{"compound": "V3Pd4", "space_group": "P6/mmm, no. 191", "system": "neutral missing Pd atom (Va_{Pd}) (14-fold site), simulation box of 28 atoms", "method": "DFT-r2SCAN", "average outward movement of the atoms coordinating the defect site [Å]": -0.029, "largest displacement magnitude among host-lattice atoms [Å]": 0.201}
{"compound": "Sc3Ru2IrAl3", "space_group": "P-62m, no. 189", "system": "neutral missing Ru atom (v_{Ru}), simulation box of 27 atoms", "method": "DFT-r2SCAN", "average outward movement of the atoms coordinating the defect site [Å]": 0.061, "largest displacement magnitude among host-lattice atoms [Å]": 0.104}
{"compound": "Pd9AuIn2", "space_group": "P4/mmm, no. 123", "system": "neutral missing In atom (v_{In}), simulation box of 24 atoms", "method": "DFT-r2SCAN", "average outward movement of the atoms coordinating the defect site [Å]": -0.041, "largest displacement magnitude among host-lattice atoms [Å]": 0.066}
{"compound": "In4Ga2PAs5", "space_group": "C2, no. 5", "system": "neutral missing Ga atom (v_{Ga}), simulation box of 36 atoms", "method": "DFT-r2SCAN", "average outward movement of the atoms coordinating the defect site [Å]": -0.106, "largest displacement magnitude among host-lattice atoms [Å]": 0.199}
{"compound": "Al4Fe8U", "space_group": "C2/m", "system": "neutral U on the Fe site (site 2 of 2), 26-atom cell", "method": "DFT-PBEsol", "remark": "doubtful", "average outward movement of the atoms coordinating the defect site [Å]": 0.016, "largest displacement magnitude among host-lattice atoms [Å]": 0.482}
{"compound": "Fe3PtPdNi3", "space_group": "P4mm, no. 99", "system": "neutral Ni-on-Pt antisite defect (Ni_{Pt}), simulation box of 32 atoms", "method": "DFT-r2SCAN", "average outward movement of the atoms coordinating the defect site [Å]": -0.049, "largest displacement magnitude among host-lattice atoms [Å]": 0.052}
{"compound": "Zr4RuPd", "space_group": "P4/mmm, no. 123", "system": "neutral missing Pd atom (v_{Pd}), simulation box of 24 atoms", "method": "DFT-r2SCAN", "average outward movement of the atoms coordinating the defect site [Å]": -0.037, "largest displacement magnitude among host-lattice atoms [Å]": 0.044}
{"compound": "La2Ni4GaSi3", "space_group": "P-4m2", "system": "neutral La-on-Ni antisite (site 3 of 3), 30-atom cell", "method": "DFT-r2SCAN", "average outward movement of the atoms coordinating the defect site [Å]": 0.406, "largest displacement magnitude among host-lattice atoms [Å]": 0.498}
{"compound": "Fe2Co5Ni", "space_group": "I4/mmm, no. 139", "system": "neutral Ni-on-Co antisite defect (Ni_{Co}) (next to 8 Co and 4 Fe), simulation box of 32 atoms", "method": "DFT-r2SCAN", "average outward movement of the atoms coordinating the defect site [Å]": -0.003, "largest displacement magnitude among host-lattice atoms [Å]": 0.012}
{"compound": "ScCu2Al3", "space_group": "P6/mmm, no. 191", "system": "neutral Sc-on-Cu antisite defect (Sc_{Cu}), simulation box of 36 atoms", "method": "DFT-r2SCAN", "average outward movement of the atoms coordinating the defect site [Å]": 0.132, "largest displacement magnitude among host-lattice atoms [Å]": 0.148}
{"compound": "Ca2Mg2CuP3", "space_group": "P63/mmc, no. 194", "system": "neutral Ca-on-Mg antisite defect (Ca_{Mg}), simulation box of 48 atoms", "method": "DFT-r2SCAN", "average outward movement of the atoms coordinating the defect site [Å]": 0.097, "largest displacement magnitude among host-lattice atoms [Å]": 0.138}
{"compound": "CaGe2 (calcium digermanide)", "space_group": "P-3m1, no. 164", "system": "neutral missing Ge atom (v_{Ge}) (site 3 of 4), simulation box of 36 atoms", "method": "DFT-r2SCAN", "average outward movement of the atoms coordinating the defect site [Å]": -0.137, "largest displacement magnitude among host-lattice atoms [Å]": 0.142}